Simulation summary

Compound	Symmetry	System	Method	Nearest-neighbor distance averaged over all atoms [Å]	Film thickness measured between the outermost atomic centers [Å]	Shortest interatomic contact [Å]
TiCrC	R3m	(11-20) surface, 10.3 Å film	r2SCAN	1.962	9.028	1.854
BaPdIn(110) surface	C2/m	film thickness 8.8 Å	r2SCAN	2.809	7.757	2.625